First-principles data

* HfFeIrAl (F-43m), on the lattice of HfFeIrIn: r2SCAN (remark: doubtful: the run may have ended in a false, metastable or unconverged electronic or spin state) magnetic moment 0.38 μB per atom
* VCrNi10 (C2/m): optB86b-vdW magnetic moment 0.14 μB per atom
* AlMn2B2 MAB phase, -2% uniaxial strain along [100]: r2SCAN magnetic moment 0.19 μB per atom
* copper chromium selenide (CuCrSe2) (R3m): HSE12s magnetic moment 0.75 μB per atom